At the GGA-PBEsol level, Cs2RbI3 (I4/mmm) (+3% uniaxial strain along [001]) shows a strain averaged over the two transverse directions of -0.271 %.

At the MACE-MPA-0+D3(BJ) (machine-learned potential) level, Al₂CS (R3m, rhombohedral) ((0001) biaxial strain, ε∥ = -3%, ε⊥ = 0) shows a ΔE vs. the undeformed cell of 31.05 meV per atom and a half-trace of the in-plane stress tensor (compression negative) of -12.05 GPa.

At the CHGNet 0.3.0 (machine-learned potential) level, Ag4Cu3Al (Pmm2) (+2% biaxial strain in the (100) plane) shows a volume of 16 Å³/atom.

At the DFT-LDA level, W4Se5Te3 (P3m1) (-0.5% uniaxial strain along [1-100]) shows a directional harmonic mean hole mass ⟨1/mh*⟩⁻¹ of 1.034 mₑ.